Ti_Al at the 180° domain wall parallel to (21-30) in hexagonal wurtzite AlN, IDB* domain wall, kink-to-kink distance 2½ cells, step carried by the kinks already present, charge state q = +1, planar defect density of 1 per 82 Å² of wall; r2SCAN+rVV10 (remark: not checked against measurements); barrier for the same area of wall without the defect 1.025 eV
O vacancy at the 180° domain wall on (100) in polar orthorhombic (Pca2₁) Hf0.5Zr0.5O2, X_2^- mode keeps its sign across the DW, polar layers unshifted, [001] layered cation ordering, q = 0, O_4c site at (0.25, 0.25, 0.25) in the nonpolar reference cell, 1 defect/51 Å² of DW, DW motion by O shifts inside the cation tetrahedra; HSE06 on r2SCAN+rVV10 geometries (remark: not checked against measurements; depends on the cell's width); barrier for the same area of wall without the defect 0.297 eV
Hf_Al at the 180° domain wall parallel to (10-10) in hexagonal wurtzite AlN, zigzag IDB* held planar during migration, +4% biaxial strain normal to the polar axis, one defect in charge state +1 per 94 Å² of boundary; r2SCAN+rVV10 (remark: not checked against measurements); barrier for the same area of wall without the defect 2.007 eV
lanthanum replacing hafnium paired with a vacancy of oxygen at the 180-degree domain wall on (010) in polar orthorhombic (Pca21) Hf0.5Zr0.5O2, tetragonal distortion in antiphase across a Pbca-like boundary, polar layers not offset, cation planes alternating along the c axis, net charge +1, pair at nonpolar parent coordinates (0, 0, 0) and (-0.25, -0.25, 0.25), O site of coordination number 3, 53 Å² of boundary per pair, boundary motion with O traversing the cation plane; HSE06 on r2SCAN+rVV10 geometries (remark: not checked against measurements); barrier for the same area of wall without the defect 0.849 eV
yttrium replacing hafnium paired with a vacancy of oxygen at the 180-degree domain wall on (100) in polar orthorhombic (Pca21) HfO2, with the tetragonal pattern reversed and the polar layers in register, charge +1, defect at (0, 0, 0) and (0.25, -0.25, -0.25) of the non-polar parent's cell, 3-fold O site, one defect per 51 Å² of wall, wall moving with oxygen crossing the cation plane; r2SCAN+rVV10 (remark: not checked against measurements); barrier for the same area of wall without the defect 0.097 eV
La in place of Zr paired with a vacancy of O at the 180° domain wall on (010) in polar orthorhombic (Pca21) ZrO2, with the tetragonal pattern reversed and the polar layers in register, which is locally Pbca, charge +1, defect at (0, 0, 0) and (0.25, -0.25, 0.25) of the non-polar parent's cell, 3-fold O site, one defect per 54 Å² of wall, wall moving with oxygen crossing the cation plane; r2SCAN+rVV10 (remark: not checked against measurements); barrier for the same area of wall without the defect 0.656 eV
substitutional N_O at the 180° domain boundary on (100) in tetragonal PbTiO3, a and b locked to those of SrTiO3, defect with q = -1 at (0, 0.5, 0.5) (non-polar parent cell, fractional), A_wall = 65 Å² per defect, flat-wall switching path; LDA on r2SCAN+rVV10 geometries (remark: not checked against measurements; may not be converged with the cell's length); barrier for the same area of wall without the defect 0.360 eV
Ta in place of Zr at the 180° domain wall on (010) in polar orthorhombic (Pca21) ZrO2, with the tetragonal pattern reversed and the polar layers in register, which is locally Pbca, charge +1, defect at (0, 0, 0) of the non-polar parent's cell, one defect per 54 Å² of wall, wall moving with oxygen crossing the cation plane; r2SCAN on r2SCAN+rVV10 geometries (remark: not checked against measurements); barrier for the same area of wall without the defect 0.688 eV
Ta_Ga at the 180° domain wall parallel to (10-10) in hexagonal wurtzite GaN, zigzag inversion domain wall IDB*, defect charge +2, one defect in every 99 Å² of wall plane, wall held planar throughout its motion; r2SCAN+rVV10 (remark: not checked against measurements); barrier for the same area of wall without the defect 3.439 eV
Si_Al at the 180° domain wall parallel to (10-10) in hexagonal wurtzite AlN, zigzag IDB* held planar during migration, +4% biaxial strain normal to the polar axis, one defect in charge state +1 per 94 Å² of boundary; HSE06 on r2SCAN+rVV10 geometries (remark: not checked against measurements); barrier for the same area of wall without the defect 1.975 eV
Sr in place of Hf at the 180° domain wall on (010) in polar orthorhombic (Pca21) HfO2, with the tetragonal pattern reversed and the polar layers in register, which is locally Pbca, charge -2, defect at (0, 0, 0) of the non-polar parent's cell, one defect per 106 Å² of wall, wall moving with oxygen crossing the cation plane; PBEsol on r2SCAN+rVV10 geometries (remark: not checked against measurements); barrier for the same area of wall without the defect 1.488 eV
substitutional F_O at the 180° domain boundary on (100) in tetragonal PbTiO3, a and b locked to those of SrTiO3, defect with q = +1 at (0.5, 0.5, 0) (non-polar parent cell, fractional), A_wall = 65 Å² per defect, flat-wall switching path; r2SCAN+rVV10 (remark: not checked against measurements); barrier for the same area of wall without the defect 0.317 eV
lanthanum replacing hafnium paired with a vacancy of oxygen at the 180-degree domain wall on (100) in polar orthorhombic (Pca21) HfO2, with the tetragonal pattern reversed and the polar layers in register, charge +1, defect at (0, 0, 0) and (0.25, -0.25, -0.25) of the non-polar parent's cell, 3-fold O site, one defect per 51 Å² of wall, wall moving with oxygen crossing the cation plane; r2SCAN on r2SCAN+rVV10 geometries (remark: not checked against measurements); barrier for the same area of wall without the defect 0.090 eV
(Sc_Al, O_N) defect pair at the 180° domain wall parallel to (10-10) in hexagonal wurtzite AlN, IDB* zigzag wall, q = +1, defect sites (0.333, 0.667, 0) and (0.333, 0.667, -0.5) in the paraelectric reference cell, 93 Å² of wall per defect, wall kept planar as it moves; PBEsol on r2SCAN+rVV10 geometries (remark: not checked against measurements); barrier for the same area of wall without the defect 2.868 eV
Sr on the Zr sublattice at the 180° domain boundary on (010) in polar orthorhombic ZrO2 (Pca2_1, No. 29), Pbca-like wall, tetragonal mode reversed, polar layers in registry, charge state -2, defect at (0, 0, 0) in the nonpolar parent cell, one defect per 54 Å² of wall, wall motion with O passing through the cation plane; LDA on r2SCAN+rVV10 geometries (remark: not checked against measurements); barrier for the same area of wall without the defect 0.690 eV
H on the O sublattice at the 180° domain boundary on (010) in polar orthorhombic HfO2 (Pca2_1, No. 29), tetragonal order reversed and polar layers in registry across the DW (local Pbca structure), defect charge +1, site (0.25, 0.75, 0.25) of the nonpolar reference cell, O site coordination 3, 1 defect/53 Å² of DW, DW propagation by O displacement across the cation plane; PBEsol on r2SCAN+rVV10 geometries (remark: not checked against measurements); barrier for the same area of wall without the defect 0.806 eV
Mg_Al at the 180° domain wall parallel to (21-30) in hexagonal wurtzite AlN, IDB*-type domain wall, kink period 2½ cells, stepping by propagation of existing kinks, biaxially strained -2% normal to the polar direction, charge -1, one defect for every 81 Å² of wall; r2SCAN+rVV10 (remark: not checked against measurements); barrier for the same area of wall without the defect 1.251 eV
aluminum replacing hafnium paired with a vacancy of oxygen at the 180-degree domain wall on (010) in polar orthorhombic (Pca21) Hf0.5Zr0.5O2, tetragonal distortion in antiphase across a Pbca-like boundary, polar layers not offset, cation planes alternating along the c axis, net charge +1, pair at nonpolar parent coordinates (0, 0, 0) and (-0.25, -0.25, -0.25), O site of coordination number 3, 53 Å² of boundary per pair, boundary motion with O traversing the cation plane; PBEsol on r2SCAN+rVV10 geometries (remark: not checked against measurements); barrier for the same area of wall without the defect 0.729 eV
V_Ga–O_N complex at the 180° (10-10) domain wall in wurtzite GaN, IDB* zigzag wall, q = -2, defect sites (0.333, 0.667, 0) and (-0.333, 0.333, 0) in the paraelectric reference cell, 99 Å² of wall per defect, wall kept planar as it moves; HSE06 on r2SCAN+rVV10 geometries (remark: not checked against measurements); barrier for the same area of wall without the defect 3.425 eV
N on the O sublattice at the 180° domain boundary on (010) in polar orthorhombic HfO2 (Pca2_1, No. 29), with the tetragonal pattern reversed and the polar layers in register, which is locally Pbca, at +1% biaxial strain across the polar axis, charge -1, defect at (0.25, 0.25, 0.25) of the non-polar parent's cell, 4-fold O site, one defect per 53 Å² of wall, wall moving with oxygen crossing the cation plane; r2SCAN+rVV10 (remark: not checked against measurements); barrier for the same area of wall without the defect 0.860 eV
substitutional Sn_Ti at the 180° domain boundary on (100) in tetragonal BaTiO3, a and b locked to those of SrTiO3, defect with q = 0 at (0.5, 0.5, 0.5) (non-polar parent cell, fractional), A_wall = 65 Å² per defect, flat-wall switching path; HSE06 on r2SCAN+rVV10 geometries (remark: not checked against measurements; may not be converged with the cell's length); barrier for the same area of wall without the defect 0.413 eV
Y on the Zr sublattice at the 180° domain boundary on (010) in polar orthorhombic ZrO2 (Pca2_1, No. 29), tetragonal mode preserved across the wall, polar layers in registry, charge state -1, defect at (0, 0, 0) in the nonpolar parent cell, one defect per 54 Å² of wall, wall motion with O remaining inside its cation tetrahedron; HSE06 on r2SCAN+rVV10 geometries (remark: not checked against measurements); barrier for the same area of wall without the defect 0.041 eV
N-bonded H_i⁺ at the (11-20) 180° domain wall in w-AlN, armchair-type IDB, defect with net charge +1e, defect coverage of one per 107 Å², planar wall displacement; r2SCAN+rVV10 (remark: not checked against measurements); barrier for the same area of wall without the defect 2.042 eV
F in place of N at the 180° domain wall on (10-10) in wurtzite GaN, the zigzag inversion boundary IDB*, charge +2, one defect per 99 Å² of wall, wall moving held flat; LDA on r2SCAN+rVV10 geometries (remark: not checked against measurements); barrier for the same area of wall without the defect 3.459 eV